DFT results

Cu2ZnSnS4 (P-42c); DFT-r2SCAN; lattice constant a: 5.416 Å; lattice constant c: 10.81 Å
(10-10)-oriented trigonal Sn6AuPt2 surface (No. 162), film thickness 11.5 Å; SevenNet-l3i5 (machine-learned potential); surface energy: 0.79 J/m2
monoclinic Ag2CuAu2Ni4 (No. 12); EAM (force field); bulk modulus: 123 GPa
Pt5GaBi (P4/mmm), As substituting for Bi, 1 in 4; DFT-PBEsol; density of states within about 0.4 eV of the Fermi level: 0.372 states/eV per atom
RbNaMg2P2 (P4mm), neutral P vacancy (site 1 of 2), 24-atom cell, from the pure elements; AM05 (remark: doubtful: it includes the strain energy of another functional's geometry); formation energy: 3.21 eV
InPt4, (100)-cut slab, around 9 Å thick, {310} surface in the parent cubic setting, substitutional Ni on the outermost Pt sites; PBEsol+SOC; net magnetic moment: 0.07 μB/atom
monoclinic PtZrSSe3 (No. 8), isolated sheet, 1 monolayer; r2SCAN+D3(BJ) (remark: doubtful); ionization energy: 5.71 eV
tetragonal CuAuNi2 (No. 119); DFT-PBEsol; bulk modulus: 198 GPa